With r2SCAN ΔSCF on r2SCAN+rVV10 geometries, we obtain for a surface Ti atom (bonded to 2 F and 4 O, and to O of the adsorbate; 1.4 Å below the adsorbate-free surface's top heavy atom) beside intact adsorbed iPrOH on fluorinated anatase TiO₂ (101), terminal F density 5.2 nm⁻², bridging F density 5.2 nm⁻² (at a coverage of 0.86/nm²) (remark: its lab check passed, but had no case like this; less sure for a transition metal in a compound) a Ti 2p3/2 initial-state shift vs. the substrate line of 0.43 eV.